Compound & Space group & Case & Method & Remark & Result \\
\hline
CaHfNb$_{2}$O$_{8}$ & I-4m2 & - & MACE-MPA-0 (machine-learned potential) & - & lowest Γ-point phonon frequency excluding acoustic modes (imaginary reported as negative) 44.03 cm^-1 \\
YGeTaO$_{6}$ & P-31c & - & PBEsol & - & lowest Γ-point phonon frequency excluding acoustic modes (imaginary reported as negative) 92.56 cm^-1; average high-frequency dielectric constant 4.471; orientationally averaged refractive index in the long-wavelength limit 2.114; double refraction (n$_{e}$ − n$_{o}$) -0.195 \\
Co2Pd5Cu & I4/mmm & - & MACE-MPA-0 (machine-learned potential) & - & lowest Γ-point phonon frequency excluding acoustic modes (imaginary reported as negative) 41.99 cm^-1 \\
UReB$_{3}$ & P6$_{3}$/mmc & - & PBEsol & - & lowest Γ-point phonon frequency excluding acoustic modes (imaginary reported as negative) 122.8 cm^-1 \\
CS2 & P42/mnm & +1.5% biaxial strain in the (001) plane & HSE06+D3 & - & lowest Γ-point phonon frequency excluding acoustic modes (imaginary reported as negative) 36.57 cm^-1 \\
Bi2S2Se & R3m & - & PET-OMAD-S+D3(BJ) (machine-learned potential) & - & lowest Γ-point phonon frequency excluding acoustic modes (imaginary reported as negative) 44.62 cm^-1 \\
COSe & R3m & +1.5% biaxial strain in the (10-10) plane & r2SCAN+D3(BJ) & - & lowest Γ-point phonon frequency excluding acoustic modes (imaginary reported as negative) 83.26 cm^-1 \\
TiVO$_{3}$ & Pm-3m & - & PET-OMat-S (machine-learned potential) & not the ground state & lowest Γ-point phonon frequency excluding acoustic modes (imaginary reported as negative) -240.6 cm^-1 \\
SrNiRuGe$_{2}$ & I-4m2 & - & PET-OMat-S (machine-learned potential) & - & lowest Γ-point phonon frequency excluding acoustic modes (imaginary reported as negative) 125.0 cm^-1 \\
K2LaReN4 & I-4 & - & PET-OMat-S (machine-learned potential) & doubtful: it relaxed to a cell whose proportions differ from the given one's by over 8% & lowest Γ-point phonon frequency excluding acoustic modes (imaginary reported as negative) 64.69 cm^-1 \\
Ca$_{2}$CdSeO$_{6}$ & Fm-3m & - & PBEsol & - & lowest Γ-point phonon frequency excluding acoustic modes (imaginary reported as negative) -240.0 cm^-1; double refraction (n$_{e}$ − n$_{o}$) 0.000 \\
Cu2NiSn & P4/mmm & - & AM05 & - & lowest Γ-point phonon frequency excluding acoustic modes (imaginary reported as negative) 128.4 cm^-1 \\
SrPt$_{2}$PbGe & P4/nmm & - & PBEsol & - & lowest Γ-point phonon frequency excluding acoustic modes (imaginary reported as negative) -44.13 cm^-1 \\
Hg$_{2}$InBi$_{5}$ & Cm & - & PET-OMat-S (machine-learned potential) & doubtful: it relaxed to a cell whose proportions differ from the given one's by over 8% & lowest Γ-point phonon frequency excluding acoustic modes (imaginary reported as negative) 18.08 cm^-1 \\
MgTiN2 & I-42d & - & r²SCAN & - & lowest Γ-point phonon frequency excluding acoustic modes (imaginary reported as negative) 274.3 cm^-1 \\
AgInSn & C2/m & - & PBEsol & - & lowest Γ-point phonon frequency excluding acoustic modes (imaginary reported as negative) 34.84 cm^-1 \\
Ag12In3Sn & P4/mmm & - & PET-OMat-S (machine-learned potential) & - & lowest Γ-point phonon frequency excluding acoustic modes (imaginary reported as negative) 32.18 cm^-1 \\
CrNiCo$_{4}$Al$_{2}$ & R-3m & - & PBEsol & - & lowest Γ-point phonon frequency excluding acoustic modes (imaginary reported as negative) 142.3 cm^-1 \\
Ag$_{2}$CuIn$_{2}$ & I4mm & - & PBEsol & - & lowest Γ-point phonon frequency excluding acoustic modes (imaginary reported as negative) 60.17 cm^-1 \\
Mg$_{2}$ZnO$_{3}$ & I4/mmm & - & PBEsol & - & lowest Γ-point phonon frequency excluding acoustic modes (imaginary reported as negative) 159.8 cm^-1; average high-frequency dielectric constant 3.840; orientationally averaged refractive index in the long-wavelength limit 1.960; double refraction (n$_{e}$ − n$_{o}$) -0.027 \\
Y$_{2}$Pt$_{3}$PdAl$_{2}$ & P3m1 & - & MACE-MPA-0 (machine-learned potential) & - & lowest Γ-point phonon frequency excluding acoustic modes (imaginary reported as negative) 58.11 cm^-1 \\
Hg$_{2}$Be$_{3}$SSe$_{4}$ & R3m & - & PET-MAD-S 1.6 (machine-learned potential) & - & lowest Γ-point phonon frequency excluding acoustic modes (imaginary reported as negative) 14.76 cm^-1 \\
Ta2Nb5 & I4/mmm & - & PET-MAD-S 1.6 (machine-learned potential) & - & lowest Γ-point phonon frequency excluding acoustic modes (imaginary reported as negative) 40.05 cm^-1 \\
Cu3IrCd8 & Pm-3m & - & HISS & - & lowest Γ-point phonon frequency excluding acoustic modes (imaginary reported as negative) 68.32 cm^-1 \\